Within r²SCAN, an In atom (neighbours O at 2.03, 2.18, 2.18, 2.22 and 2.38 Å; nearest metal Zn at 2.97 Å; 2.14 Å from the defect) at an O vacancy (charge +1; the missing O was bonded to 1 In, 1 Ga and 1 Zn; nearest metals Ga at 2.1 Å, In at 2.1 Å, Zn at 2.5 Å, Zn at 3.2 Å and Ga at 3.4 Å) in amorphous oxide with a metal composition of In:Ga:Zn = 1:3:6 (remark: a learned potential made the glass; this form is never the stable one in HSE06) is found to have a s-channel spin population in the atom's projector augmented-wave sphere of 0.018 electrons, a n<sub>p</sub>↑ − n<sub>p</sub>↓ within the atomic PAW sphere of 0.012 electrons and a d-projected spin population within the atomic PAW sphere of 0.002 electrons.
the first intermediate in the aqueous cleavage of the Si-N bond of Si(NH2)2(OH)-NH2 (a cluster model of silicon nitride) by F⁻ (3 further explicit waters, etchant at 1 mol/L, associative path; at this point: adduct) was studied in B3LYP-D4/C-PCM, where its Si–N distance to the leaving group equals 1.780 Å, its silicon–fluorine distance in the new bond equals 1.819 Å and its bond angle between the newly attached and departing groups equals 87 deg.
The reaction Hf(OtBu)4 → C16H35HfO4* + H* (by C-H scission; Hf(OtBu)4 = tetrakis(tert-butoxo)hafnium) at a full inhibitor layer of acetylacetone (enol) (bound by Hacac → C5H7O2* + ½ H2; 2.7 per nm²), less one molecule per cell, on bare W(110) surface (1.48 nm² surface unit cell) was studied in r2SCAN+rVV10, where its reacting C···H separation at the transition state equals 1.50 Å, its reacting H···W separation at the transition state equals 1.82 Å and its reacting C···W separation at the transition state equals 2.41 Å.
the reaction C6H6* → cyclo[CCHCHCHCHCH]* + H* on Si-terminated tetragonal MoSi2(112) precovered with 16.9 Si per nm² (1.24 nm² surface supercell) was studied in harmonic transition-state theory on RPBE//rev-vdW-DF2 (remark: the layer has a lower arrangement that the search missed; the surface itself rearranges; counts from the reactant's rearranged layer; the top may be too high, as its layer is in a higher form than the reactant's), where its log10 of the reaction probability per gas-surface collision at 300 °C equals -22.8.
a free-standing (101) film of 5 cation layers cut from tetragonal (P42/nmc) ZrO2 (indexed on a 3.6 × 3.6 × 5.2 Å cell, with 1 × (O replaced by 2 Cl) on each face per 45 Å² cell) was studied in r2SCAN+rVV10 (remark: not checked against measurements), where its tensile surface stress along the 7.19 Å in-plane lattice vector (compression negative) equals 1.61 N/m, its in-plane surface stress normal to the 7.19 Å lattice vector (positive = tensile) equals 2.55 N/m and its shear surface stress along the 7.19 Å cell edge (absolute value) equals 0.02 N/m.
a free pair of neutral nickel and technetium atoms (lowest electronic state obtained, classical binary collision, repulsive part of the potential only, technetium on nickel at rest, incident energy in the lab frame) was studied in scalar-relativistic r2SCAN (remark: not checked against measurements), where its nuclear stopping cross-section ε<sub>n</sub> at an incident energy of 267 eV equals 465 eV Å², its nuclear stopping cross-section ε<sub>n</sub> at an incident energy of 800 eV equals 899 eV Å², its nuclear stopping cross-section ε<sub>n</sub> at an incident energy of 2668 eV equals 1720 eV Å² and its nuclear stopping cross-section ε<sub>n</sub> at an incident energy of 8004 eV equals 2790 eV Å².
Within HSE06 on r2SCAN geometries, interstitial Cu in a-C:H (36 at.% H) (E<sub>F</sub> halfway between the valence and conduction band edges) (remark: not checked against measurements; the glass is a bond-switching model) is found to have an energetically favored charge state of 0.00 e.
the cleavage of the Si–O bond by aqueous F⁻ in the SiF<sub>3</sub>-OSiH<sub>3</sub> cluster model of SiO<sub>2</sub> (explicit solvation by 3 further H2O, 1 mol dm⁻³ etchant, by an associative mechanism) was studied in LC-ωPBE-D3(BJ)/SMD//B3LYP-D4 (remark: this method missed its lab check), where its reactant-complex free energy at 25 °C, referenced to the free reactants equals 51.8 kJ/mol, its ΔG for forming the first intermediate, an adduct, from the separate reactants at 25 °C equals -23.5 kJ/mol, its G(TS2) − ΣG(isolated reactants) for the Si–O bond-forming step at 25 °C equals -5.0 kJ/mol, its ΔG of the second intermediate vs. separated reactants (adduct, 25 °C) equals -22.5 kJ/mol, its ΔG(TS3, 3 H transfers) vs. separated reactants at 25 °C equals 11.0 kJ/mol and its relative Gibbs energy of intermediate 3 (adduct, 25 °C, separated reactants = 0) equals -1.0 kJ/mol.
Within rev-vdW-DF2, CH<sub>2</sub>C(C)CH<sub>2</sub>(a) → CH<sub>2</sub>CC(a) + CH<sub>2</sub>(a), θ-CuAl<sub>2</sub>(001), Al termination (remark: this method missed its lab check; the surface itself rearranges) is found to have an activation barrier relative to the adsorbed reactant of 1.64 eV.
The Ni<sub>Si</sub> defect in 4H-SiC (No. 186) (4H polytype, charge 0, spin 1, on the hexagonal site of Si, about Cs symmetry, nucleus: Si with 4 C at 1.88 to 1.89 Å, 3.1 Å from the atom with the most spin, mean of 2 alike) was studied in HSE (remark: the isotropic part lacks core polarization), where its ²⁹Si A-tensor principal component of least magnitude equals -5.52 MHz, its ²⁹Si hyperfine parameter A<sub>2</sub> (principal values ordered by magnitude) equals -5.89 MHz and its largest-magnitude principal value of the ²⁹Si hyperfine tensor equals -7.99 MHz.
An O atom (bonded to 2 In, 1 Ga and 1 Zn at 1.93 to 2.22 Å) in amorphous oxide with a metal composition of In:Ga:Zn = 2:2:1 (undefected host, quenched structure no. 4) was studied in HSE06 on r2SCAN geometries (remark: such values missed their lab check; a learned potential made the glass), where its ¹⁷O C_Q equals 3.30 MHz.
β-Ga2O3 (C2/m) with substitutional Tl_Ga at a concentration of 1.6×10²¹ cm⁻³ (4.17% of Ga sites) (periodically repeated neutral dopants, site with 6 O neighbors and point symmetry m, r2SCAN lattice constants of the pristine host, no SOC) was studied in HSE06 on r2SCAN geometries (remark: not checked against measurements), where its impurity potential seen by electrons 1.21 eV from E<sub>C</sub> at a crystal momentum transfer of 0.67 Å⁻¹ (rms matrix element × V<sub>cell</sub>) equals 130 eV Å³.
The Ga<sub>i</sub> defect in cubic GaP (charge +2, spin 1/2, about Td symmetry, nucleus: Ga with 4 P at 2.34 to 2.45 Å, 4.86 Å from the atom with the most spin, mean of 4 alike) was studied in PBEsol on HSE06 geometries (remark: the isotropic part lacks core polarization), where its A<sub>iso</sub>(⁶⁹Ga) equals 164 MHz and its ⁶⁹Ga anisotropic hyperfine parameter b (A∥ = a + 2b) equals 15.5 MHz.
The band of the bend of H bonded to Ge and Si (the higher in wavenumber of 2 such; one mode per cell) at the reacting site after the step SiH3* → SiH* + H2(g) (at two bonded surface atoms (Ge-SiH3 and Ge-H)) on Ge(110) covered with hydrogen except at the reacting site (1.4 nm² supercell) was studied in rev-vdW-DF2 (remark: the product may have lower forms), where its harmonic wavenumber equals 806 cm^-1.
Within transition-state theory on r2SCAN+rVV10, the reaction Ru(tmm)(CO)3 → Ru(tmm)(CO)2* + CO (Ru(tmm)(CO)3 = tricarbonyl(trimethylenemethane)ruthenium) at a full inhibitor layer of (dimethylamino)trimethylsilane (bound by SiMe3(NMe2) + H* → SiC3H9* + C2H7N; 3.9 per nm²) on non-crystalline Ta<sub>2</sub>O<sub>5</sub> with 4.7 surface OH groups per square nanometer (10 Pa gas pressure, 1.27 nm² cell) (remark: not checked against measurements; from a constrained structure, not a true saddle; one patch of a glass that a learned potential made; the slab has a lower form; with estimated vibrations) is found to have an E<sub>a</sub>(from adsorbed state, 250 °C) in the Arrhenius rate law of 5.91 eV, a log10 of the forward prefactor in s⁻¹ at 250 °C, with the adsorbed state as the initial state of 12.8, a log10 of the forward rate constant from the adsorbed state (s⁻¹) at 250 °C of -44.1 and a log10 of the reactive uptake coefficient at 250 °C of -57.6.
the reaction CCHCHC* → CCHCC* + H* on Co(0001) was studied in optB88-vdW//rev-vdW-DF2 (remark: the same calculation in rev-vdW-DF2 missed its lab check), where its activation barrier relative to the adsorbed reactant equals 1.43 eV.
Within transition-state theory on rev-vdW-DF2//r2SCAN+rVV10, the reaction C2H6ClOSi* + H* → C2H7ClOSi at a full inhibitor layer of dichlorodimethylsilane (bound by SiMe2Cl2 + H* → SiC2H6Cl* + HCl; 2.8 per nm²) on non-crystalline SiO<sub>2</sub> with 4.1 surface OH groups per square nanometer (1.45 nm² surface unit cell) (remark: r2SCAN+rVV10 missed its lab check on layers' densities and losses; one patch of a glass that a learned potential made; the slab has a lower form) is found to have a k<sub>B</sub> T² d ln k<sub>fwd</sub>/dT at 250 °C of 1.70 eV, a log10(k<sub>f</sub>/s⁻¹) at 250 °C of -3.8 and a common logarithm of the rate coefficient for the reverse process (per second) at 250 °C of 11.7.
an isolated pair of neutral H and Na atoms (lowest electronic state found, head-on collision, by centre-of-mass energy) was studied in scalar-relativistic ωB97M-V (remark: not checked against measurements), where its minimum internuclear distance at a collision energy of 1000 eV equals 0.0943 Å.
(001)-oriented polar orthorhombic Hf<sub>0.5</sub>Zr<sub>0.5</sub>O<sub>2</sub> (space group Pca2_1) between short-circuited nitrogen-terminated WN(0001) electrodes (8 cation planes thick, ordered alloy, NiAs-type WN strained to fit the film, abrupt single-domain model, polarization counted from cubic fluorite, at the interface that the polarization points away from) was studied in r2SCAN+rVV10 (remark: not checked against measurements; the electrode is strained by up to 7.2%; the relaxation didn't fully converge; an electrode reconstructed), where its vertical distance between the outermost film cations and the electrode's surface plane equals 3.81 Å, its intralayer buckling of the electrode's 1st layer equals 0.22 Å, its total Bader charge in the interface-side half of the electrode slab equals 2.50 e/nm², its mean Bader charge on the outermost oxygen atoms of the film equals -1.24 e and its maximum protrusion of film oxygen beyond the film's outermost cations equals 1.29 Å.
the clean Ru(0001) surface after uptake of 5.3 Br atoms/nm² (surface unit cell of 0.76 nm²) was studied in r2SCAN+rVV10 (remark: from a provisional projection), where its initial-state average ICOHP of the back bonds to Ru left unbroken, for surface Ru that gains 1 added Br neighbours equals -1.57 eV and its average back-bond ICOHP to Ru after surface modification (unbroken bonds, surface Ru with 1 added Br) equals -1.52 eV.
Within LAK + Landauer transport, Zn at the Σ3 (112)[1-10] symmetric tilt grain boundary in fcc Cu (substituting for Cu, 3.19 solute atoms per nm²) (remark: the same calculation in r2SCAN missed its lab check on pure metals' clean boundaries; may not be converged) is found to have a ΔRA relative to the clean boundary of 0.018 fΩ m², a RA of 0.127 fΩ m², an average reflection probability R of 12.5 % and a Landauer G/A of 0.9843 ×10¹⁵ S/m².
A surface O atom (bonded to 3 Hf; 3.2 Å below the adsorbate-free surface's top heavy atom) beside reacted InMe3 (split into C2H6In (on F) and CH3 (on Hf)) on fluorinated m-HfO<sub>2</sub>(-111) at a coverage of 18.3 F atoms nm⁻² (at a coverage of 0.76/nm²) was studied in r2SCAN on r2SCAN+rVV10 geometries (remark: the surface is metastable, as it has a lower form; other products may be lower), where its Bader effective charge of oxygen in the ground state equals -1.26 e and its O Bader charge (core-hole state, incl. hole charge) equals -0.77 e.
The reaction N-H* + GaMe3 → N-GaMe2* + CH4 (first ligand exchange) on AlN(10-10), with one NH2 on each top Al and one H on each top N (0.93 nm² cell) was studied in r2SCAN+rVV10 (remark: charges from the smooth valence density), where its net Bader charge of the reacting Ga at the TS equals 1.41 e and its net Bader charge of the reacting C at the TS equals -0.43 e.
the gas-phase reaction WO(OtBu)4 → WO(OH)(OtBu)3 + Me2C=CH2 was studied in PBE0-D3(BJ)//ωB97M-V (remark: not checked against measurements), where its enthalpy of activation at 298 K (one step) equals 185.2 kJ/mol.
Within transition-state theory on rev-vdW-DF2//r2SCAN+rVV10, the reaction [C4H7O]* + MoF6 → F* + [C4H7O]MoF5* at a full inhibitor layer of butanal (bound by butanal → C4H7O* + ½ H2; 5.6 per nm²) on TiN(100) (clean surface) (10 Pa gas pressure, 1.78 nm² cell) (remark: not checked against measurements; from a constrained structure, not a true saddle; its electronic state is in doubt; other bonds change too; the adsorbed precursor is ionized, so this holds only at about one per cell; the top may be a constrained point on the way into the layer; with estimated vibrations) is found to have a log10 of the site-normalised net rate (s⁻¹) at 250 °C, parallel reactions not considered of -3.1, a log10 of the site-normalised net rate (s⁻¹) at 400 °C, parallel reactions not considered of -2.3 and a log10 of the site-normalised net rate (s⁻¹) at 550 °C, parallel reactions not considered of -3.1.
Within r2SCAN-D4//ωB97X-D3(BJ), the gas-phase dissociative electron attachment e⁻ + Sc(NH2)2 → Sc(NH2)⁻ + NH2 (remark: not checked against measurements) is found to have a reaction threshold energy from thermochemistry at 0 K of 3.41 eV.
The reaction HCl(g) → HCl(surface, split or whole) on originally adsorbate-free (111) facet of bixbyite In<sub>2</sub>O<sub>3</sub> after an uptake of 1.7 HCl per nm² (surface unit cell of 1.78 nm²) was studied in (RPA+rSE)@PBEsol//r2SCAN+rVV10 (remark: not checked against measurements), where its average reaction energy from zero to this coverage equals -2.36 eV.
Within HSE06 on r2SCAN geometries, an O atom (neighbours Ga at 1.92 Å (which has 4 O), Zn at 1.94 Å (4 O), Ga at 2.00 Å (4 O), Ga at 2.18 Å (5 O); 2.53 Å from the defect) at interstitial H (charge 0; as H on metal; nearest metals Zn at 1.8 Å, Zn at 2.1 Å, In at 2.6 Å, Zn at 2.8 Å and In at 3.1 Å) in amorphous InGaZnO<sub>4</sub> quenched at 3 K/ps (remark: a learned potential made the glass; the structure isn't a minimum in HSE06; this form is never the stable one in HSE06) is found to have an A<sub>iso</sub>(¹⁷O) of -19.4 MHz, a ¹⁷O hyperfine principal value (smallest in magnitude) of -9.7 MHz, a ¹⁷O hyperfine tensor eigenvalue of second-largest magnitude of -9.8 MHz and a largest-magnitude ¹⁷O A-tensor principal component of -38.7 MHz.
The Ni<sub>Si</sub> defect in GeSi<sub>3</sub> (No. 115) (at the 1c position of the ordered alloy, a site surrounded by 4 Si at 2.36 Å on average, with chemical potentials set to their elemental values) was studied in HSE (remark: a hybrid suits this metal reservoir poorly; not checked against measurements), where its formation energy (E<sub>F</sub> = E<sub>g</sub>/2) equals 1.91 eV, its stable charge state q at midgap E<sub>F</sub> equals -1 e, its E<sub>f</sub>(q = 0, E<sub>F</sub> = E<sub>VBM</sub>) equals 1.94 eV and its E<sub>f</sub>(q = -1, E<sub>F</sub> = E<sub>VBM</sub>) equals 2.37 eV.
An In atom (neighbours O at 2.13, 2.14, 2.18, 2.20, 2.20 and 2.26 Å; nearest metal Ga at 3.04 Å; 3.17 Å from the defect) at interstitial H (charge +1; as a hydroxyl; nearest metals Ga at 2.4 Å, In at 2.7 Å, Ga at 2.8 Å, In at 2.8 Å and In at 2.8 Å) in amorphous In-Ga-Zn oxide (In:Ga:Zn = 4:2:3) was studied in r²SCAN (remark: not checked against measurements; a learned potential made the glass; without the cell's charged background, about 0.2 eV higher per unit of positive charge; with the core hole its sign may differ), where its In 1s binding energy shift in the initial-state approximation, relative to the In mean in the pristine film equals -0.45 eV and its initial-state In 1s core-level binding energy shift relative to the same atom in the defect-free structure equals 0.33 eV.
polar o-HfO<sub>2</sub> with 3.12% of the cations replaced by Ba and 1.56% of the O sites left vacant as compensation ((111)-oriented film at +1% epitaxial strain, biaxial, one Hf<sub>31</sub>BaO<sub>63</sub> special quasirandom structure, uniform switching in which polar layers become spacers and vice versa) was studied in HSE06 on r2SCAN+rVV10 geometries (remark: not checked against measurements; may be too low, as this method's own top may lie elsewhere), where its ferroelectric switching barrier equals 49.6 meV per formula unit.
Within HSE06-D3//r2SCAN+rVV10, NEt3 adsorbed on hydroxylated anatase TiO2(001), with 4.7 terminal OH per nm² (coverage 0.78 per nm², reacted: C6H16N (with H from the surface, unbound)) (remark: not checked against measurements; the real surface's reconstruction is left out; other products may be lower) is found to have a reactive adsorption energy from the gas (negative if exothermic) of -1.43 eV.